First-principles data

With r2SCAN, we obtain for RhNbO4 (space group I41md) a density of 6.41 g/cm³ and a cohesive energy of 5.94 eV per atom.
Calculations on Ca7Al5Si5H3 (space group P-6m2, no. 187) with r2SCAN yield a volume of 20.9 A^3/atom.
With DD-r2SCANH with spin-orbit coupling, we obtain for K5AuO2I2 (space group Pbam, no. 55) a calculated E_g of 4.87 eV.
With Boltzmann equation in PET-MAD, on a structure that the potential relaxed and DFT didn't, we obtain for MgSc2S4 (space group Fd-3m) (temperature: 300, grain: 50) an isotropic average of the lattice thermal conductivity κ_l at 300 K from MLP-based BTE calculations of 11.32 W/(m·K), a largest principal value of the lattice thermal conductivity tensor at 300 K (machine learning interatomic potential, phonon BTE) of 11.32 W/(m·K), a LTC in the most thermally resistive direction at 300 K from the phonon Boltzmann equation with MLIP force constants of 11.32 W/(m·K), a κ_L,max/κ_L,min at 300 K (MLIP, BTE) of 1.00, an orientation-averaged phonon thermal conductivity at 300 K excluding phonon-isotope scattering (BTE with MLIP force constants) of 11.42 W/(m·K) and a mode-averaged relative phonon linewidth ⟨Γ/ω⟩ (MLFF + BTE, 300 K) of 0.9 %.
With r2SCAN with the coupling to phonons, we obtain for Ag3O (space group P-31m, no. 162) a γ (r2SCAN) of 1.57 mJ/(mol K²).
Calculations on LiCdBO3 (space group P-6) with r2SCAN yield a density of 4.56 g/cm³, a decomposition energy (negative if stable) of -19 meV atom⁻¹ and a cohesive energy of 5.04 eV per atom. In experiments on LiCdBO3 (P-6), the density is 4.5 g/cm³ (hexagonal, single crystal).
Calculations on K2CuSb (space group Cmcm) with r2SCAN yield a net magnetization of 0.00 μB per atom.
Calculations on β-AgBiSe2 with r2SCAN, of the electrons alone yield an index of refraction (n) of 4.322 and an optical birefringence of 0.489.